DFT results

1. SrNi2(PO4)2·2H2O in No. 12: r2SCAN+U energy above the convex hull 0.0 meV per atom, calculated density 3.95 g/cm3
2. ordered Mg0.75Cd0.25O in No. 65: r²SCAN energy above the convex hull 77 meV per atom, cohesive energy 4.66 eV per atom, calculated density 5.00 g/cm3
3. Ba2SiSe4 in No. 11: r2SCAN+rVV10 energy above the convex hull 0.0 meV per atom, cohesive energy 4.59 eV per atom, calculated density 4.89 g/cm3 [experimental value: density 4.9 g/cm³ (monoclinic, calculated from X-ray cell)]
4. TiV2O6 in Cm: r2SCAN+U energy above the convex hull 91 meV per atom, calculated density 4.15 g/cm3
5. MgS2O6F2 in No. 147: r2SCAN+rVV10 energy above the convex hull 0.0 meV per atom, cohesive energy 4.45 eV per atom, calculated density 2.58 g/cm3
6. MgMoO4·H2O in No. 2: r²SCAN energy above the convex hull 0.0 meV per atom, cohesive energy 4.93 eV per atom, calculated density 3.17 g/cm3
7. Bi2TeS2 in No. 160: r2SCAN+rVV10 energy above the convex hull 21 meV per atom, cohesive energy 3.13 eV per atom, calculated density 7.03 g/cm3, formation energy per atom including spin-orbit coupling -0.270 eV per atom
8. Pd3V2S8 in No. 164: r2SCAN+rVV10 energy above the convex hull 53 meV per atom, cohesive energy 4.34 eV per atom, calculated density 3.91 g/cm3
9. Na10Be4Si4O17 in No. 215: r²SCAN energy above the convex hull 3 meV per atom, cohesive energy 5.25 eV per atom, calculated density 2.83 g/cm3
10. SrLa2PtO5 in P4/mbm: r²SCAN energy above the convex hull 41 meV per atom, cohesive energy 6.14 eV per atom, calculated density 7.71 g/cm3, formation energy per atom including spin-orbit coupling -2.851 eV per atom
11. LuRu3O9 in No. 11: r²SCAN energy above the convex hull 0.0 meV per atom, cohesive energy 5.36 eV per atom, calculated density 7.04 g/cm3
12. BeCN2 in No. 119: r²SCAN energy above the convex hull 57 meV per atom, cohesive energy 5.79 eV per atom, calculated density 2.15 g/cm3
13. MgSiP2 in No. 33: r²SCAN energy above the convex hull 0.0 meV per atom, cohesive energy 3.81 eV per atom, calculated density 2.26 g/cm3 [experimental value: MgSiP2 (chalcopyrite, I-42d): density 2.296 g/cm³ (X-ray)]
14. AgCuF4 in No. 14: r²SCAN energy above the convex hull 12 meV per atom, cohesive energy 3.29 eV per atom, calculated density 5.26 g/cm3
15. PtS2 in No. 227: r²SCAN energy above the convex hull 0.0 meV per atom, cohesive energy 4.31 eV per atom, calculated density 6.89 g/cm3, formation energy per atom including spin-orbit coupling -0.453 eV per atom [experimental value: PtS2 (P-3m1): cohesive energy 4.25 eV per atom (heats of formation), formation enthalpy -26.64 kcal/mol, or -0.3851 eV/atom (298 K); PtS2 (hexagonal, P-3m1): density 7.66 g/cm³ (powder)]
16. La2OSeF2 in R-3m: r²SCAN energy above the convex hull 16 meV per atom, cohesive energy 6.26 eV per atom, calculated density 6.14 g/cm3